Crystal, Case, Theory, Remark, -1/-3 CTL relative to the InAs VBM [eV], "Ec − E(-1/-3), InAs [eV]", "Trap energy ET − EV for the -1/-3 transition, with respect to the a-HfO2 valence band [eV]", "Thermodynamic transition level (-1/-3), energy below the conduction band minimum of amorphous HfO2 [eV]", -2/-3 CTL relative to the InAs VBM [eV], "Ec − E(-2/-3), InAs [eV]"
single As vacancy near where HfO2 meets the In-terminated (001) face of InAs, "distance into InAs from interface 1 of 8.1 Å, interface 1 being the upper (001) face of InAs with cation termination, against HfO2, neighbours 4 In", HSE, one site in one model; one charge is only metastable; includes a wider rearrangement of the stack; not converged with the cell's size; this method missed its lab check, 1.09, -0.84, 3.65, 1.91, 1.00, -0.75